Task: estimate the HISS result for a Li substitutional on Ag in CaAu<sub>10</sub>Ag<sub>2</sub> (No. 2) (1 of 4 replaced) (remark: doubtful).
Answer: density of states within about 0.4 eV of the Fermi level 0.211 states/eV per atom

Task: estimate the DFT (r2SCAN) result for a Fe substitutional on Rh in Hf<sub>3</sub>Rh<sub>2</sub>In<sub>3</sub> (No. 189) (1 of 6 replaced).
Answer: density of states within about 0.4 eV of the Fermi level 0.432 states/eV per atom

Task: estimate the hybrid DFT (HSE06) result for V2PdAuS4 (P-3m1).
Answer: density of states within about 0.4 eV of the Fermi level 0.234 states/eV per atom

Task: estimate the DFT (PBEsol) result for PtNiSi (No. 129).
Answer: density of states within about 0.4 eV of the Fermi level 0.179 states/eV per atom